formula & symmetry & case & theory & N(E) within ~0.4 eV of E$_{F}$ [states/eV per atom] \\
\hline
Mg$_{3}$Hf$_{3}$Zr & P6$_{3}$/m & neutral zirconium-on-magnesium antisite defect, 28 atoms/cell & DFT (PBEsol) & 0.867 \\